First-principles data

Formula; Case; Theory; Remark; Result
4H-silicon carbide; S_{C}–Mg_{Si}, 4H polytype, charge +1, spin 1/2, on the quasi-cubic site of C and the quasi-cubic site of Si, about C1 symmetry, nucleus: C with 4 Si at 1.88 to 1.90 Å, 2.84 Å from the atom with the most spin; PBEsol on HSE06 geometries; -; "isotropic HFCC for ¹³C 7.42 MHz; b(¹³C) (where A∥ = a + 2b) 9.52 MHz; net unpaired spin inside the atomic Voronoi polyhedron 0.085 electrons"
diamond (carbon); O_{C}–O_{C}, charge -1, spin 1/2, about Cs symmetry, nucleus: C with 4 C at 1.49 to 1.55 Å, 1.49 Å from the atom with the most spin; r²SCAN on HSE06 geometries; in a test radical the isotropic part was over 25% off the all-electron value; "isotropic HFCC for ¹³C -22.9 MHz; b(¹³C) (where A∥ = a + 2b) 0.93 MHz"